DFT results

Compound & Symmetry & Method & Free f ion's effective moment at 300 K [μB] \\
\hline
LiSmSe₂ & R3̄m & the free ion's multiplets & 1.6 \\
TmMg₃ & P6₃/mmc & the free ion's multiplets & 7.6 \\